formula, symmetry, method, calculated energy gap [eV]
MgZr4O9, "C2/m, monoclinic", r2SCAN, 4.28
KHg2AlS4, "I-42m, tetragonal", HSE06, 0.86
Hg3(BO3)2, "R-3c, rhombohedral", evGW0, 5.09
Bi11CuTa3ReO28, "P1, triclinic", HSE06, 2.15
Ba4Sc3TcO12, "R-3m, rhombohedral", HSE06, 1.36
Pt3AuS4, "Cmmm, orthorhombic", r2SCAN, 0.00
BaSbTe2F, P4/nmm, vdW-DF3-opt2, 0.26
In4SnTe4, "I-43m, cubic", HSE06, 1.43
BaMg16Zn15Te32, "C2, monoclinic", HSEsol, 2.41
Cu3SbTe4, "I-42m, tetragonal", r2SCAN, 0.00
AgInV2O7, "C2, monoclinic", HSE06, 3.40
Ti4RuO10, P42/mnm, HSE06, 2.19